DFT results

According to r²SCAN+rVV10, strontium pyrotantalate (010)/tetragonal barium titanate (110) has a work of separation W_sep of 1.07 J/m^2, a minimum interfacial distance of 2.37 angstrom and an interface dipole Δ of -0.431 eV. According to r²SCAN+rVV10, Cmcm NbB(001) on Pm-3m Sr3SnO(110), fit 3 has a work of separation W_sep of 1.11 J/m^2, a minimum interfacial distance of 2.75 angstrom and a work function difference (NbB minus Sr3SnO) of 1.54 eV. At the r²SCAN+rVV10 level, Fm-3m ThN(100) on P-3m1 Hf2N2S(01-11) (remark: this method failed a lab check: work of separation) shows a work of separation W_sep of 1.76 J/m^2. According to r²SCAN+rVV10, tungsten mononitride (0001)/dinickel silicide (001), coincidence cell 4 has a work of separation W_sep of 5.37 J/m^2, a minimum interfacial distance of 2.43 angstrom and a work function difference (WN minus Ni2Si) of 0.709 eV. At the r²SCAN+rVV10 level, Pm-3m RbAu(110) on I-42d CuGaS2(101) shows a work of separation W_sep of 0.873 J/m^2, a minimum interfacial distance of 2.44 angstrom and an interface dipole Δ of -2.96 eV. At the r²SCAN+rVV10 level, OsAl2 (001)/t-HfO2 (001) shows a work of separation W_sep of 2.06 J/m^2, a minimum interfacial distance of 1.82 angstrom and an interface dipole Δ of -0.767 eV. According to r²SCAN+rVV10, niobium-germanium (100)/Sr3SnO (100), coincidence cell 2 has a work of separation W_sep of 2.45 J/m^2, a minimum interfacial distance of 2.98 angstrom and a work function difference (Nb3Ge minus Sr3SnO) of 0.700 eV. At the r²SCAN+rVV10 level, Pm-3m LaCd(110) on Im-3m Fe(110) shows a work of separation W_sep of 2.99 J/m^2, a minimum interfacial distance of 2.44 angstrom and a work function difference (LaCd minus Fe) of -1.73 eV. At the r²SCAN+rVV10 level, HoMg (110)/rhombohedral germanium telluride (11-20), coincidence cell 2 (remark: this method failed a lab check: work of separation) shows a work of separation W_sep of 1.96 J/m^2. According to r²SCAN+rVV10, P4/mbm Mo3B2(110) on P63/mmc MnTe(10-10) (remark: this method failed a lab check: work of separation) has a work of separation W_sep of 2.20 J/m^2. At the r²SCAN+rVV10 level, ditungsten boride (101)/Nb5Se4 (110) shows a work of separation W_sep of 2.46 J/m^2, a minimum interfacial distance of 2.48 angstrom and a work function difference (W2B minus Nb5Se4) of 0.681 eV. According to r²SCAN+rVV10, Fm-3m RbCl(100) on P63/mmc WSe2(0001) has a work of separation W_sep of 0.217 J/m^2, a minimum interfacial distance of 3.54 angstrom and an interface dipole Δ of -0.259 eV. According to r²SCAN+rVV10, platinum digermanide (110)/AlInN2 (100) [wurtzite (11-20)] (remark: this method failed a lab check: work of separation) has a work of separation W_sep of 2.05 J/m^2. According to r²SCAN+rVV10, dinickel silicide (100)/monoclinic HZO (001) [ferroelectric hafnia (100)] (remark: this method failed a lab check: work of separation) has a work of separation W_sep of 1.81 J/m^2. According to r²SCAN+rVV10, Nb3Si2 (100)/molybdenum (110) has a work of separation W_sep of 4.28 J/m^2, a minimum interfacial distance of 2.33 angstrom and a work function difference (Nb3Si2 minus Mo) of -1.27 eV. At the r²SCAN+rVV10 level, praseodymium dihydride (111)/ScRh3 (100), coincidence cell 3 shows a work of separation W_sep of 2.99 J/m^2, a minimum interfacial distance of 1.70 angstrom and a work function difference (PrH2 minus ScRh3) of -1.93 eV. At the r²SCAN+rVV10 level, barium oxide (100)/zinc germanium arsenide (110), coincidence cell 2 shows a work of separation W_sep of 0.349 J/m^2, a minimum interfacial distance of 3.37 angstrom and an interface dipole Δ of -1.20 eV. According to r²SCAN+rVV10, ruthenium (0001)/barium sulfide (100) (remark: this method failed a lab check: work of separation) has a work of separation W_sep of 1.17 J/m^2. According to r²SCAN+rVV10, PtCoO2 (0001)/Y6WO12 (10-11) (remark: this method failed a lab check: work of separation) has a work of separation W_sep of 2.48 J/m^2. According to r²SCAN+rVV10, Pm-3m HoHg(100) on P4/nmm Ba2OTe(001) (remark: this method failed a lab check: work of separation) has a work of separation W_sep of 0.754 J/m^2. At the r²SCAN+rVV10 level, R-3m NaScO2(0001) on P63/mmc WSe2(0001) shows a work of separation W_sep of 0.343 J/m^2, a minimum interfacial distance of 3.08 angstrom and an interface dipole Δ of -1.31 eV. At the r²SCAN+rVV10 level, copper(II) sulfide (0001)/ruthenium (0001) shows a work of separation W_sep of 2.64 J/m^2, a minimum interfacial distance of 2.33 angstrom and a work function difference (CuS minus Ru) of 0.402 eV. According to r²SCAN+rVV10, magnesium (10-10)/Cr5B3 (112) has a work of separation W_sep of 2.90 J/m^2, a minimum interfacial distance of 2.38 angstrom and a work function difference (Mg minus Cr5B3) of -1.30 eV. According to r²SCAN+rVV10, Pbam Ti9Se2(010) on P63mc AlN(10-10) (remark: this method failed a lab check: work of separation) has a work of separation W_sep of 1.84 J/m^2. According to r²SCAN+rVV10, Pm-3m NdCd(110) on Im-3m W(110) has a work of separation W_sep of 3.04 J/m^2, a minimum interfacial distance of 2.83 angstrom and a work function difference (NdCd minus W) of -1.46 eV. At the r²SCAN+rVV10 level, Imm2 Cu2SnTe3(010) on I-42d AgInS2(103), fit 3 (remark: this method failed a lab check: work of separation) shows a work of separation W_sep of 0.636 J/m^2. At the r²SCAN+rVV10 level, tungsten disulfide (0001)/6H silicon carbide (0001)B shows a work of separation W_sep of 0.642 J/m^2, a minimum interfacial distance of 2.30 angstrom and an interface dipole Δ of -0.342 eV. According to r²SCAN+rVV10, tantalum monoboride (001)/GST124 (0001) (remark: this method failed a lab check: work of separation) has a work of separation W_sep of 1.51 J/m^2. At the r²SCAN+rVV10 level, bismuth oxybromide (001)/lead chlorofluoride (001) shows a work of separation W_sep of 0.435 J/m^2, a minimum interfacial distance of 3.36 angstrom and an interface dipole Δ of -0.145 eV. At the r²SCAN+rVV10 level, Ca2ZnN2 (001)/AlInAs2 (100) [zincblende (110)] shows a work of separation W_sep of 0.767 J/m^2, a minimum interfacial distance of 1.83 angstrom and an interface dipole Δ of -2.23 eV. At the r²SCAN+rVV10 level, NdGa2 (0001)/A15 tungsten (100), coincidence cell 2 shows a work of separation W_sep of 4.01 J/m^2, a minimum interfacial distance of 2.58 angstrom and a work function difference (NdGa2 minus W) of 0.0891 eV. According to r²SCAN+rVV10, bismuth tantalate (010)/cubic zirconia (110) has a work of separation W_sep of 1.31 J/m^2, a minimum interfacial distance of 2.10 angstrom and an interface dipole Δ of -0.728 eV.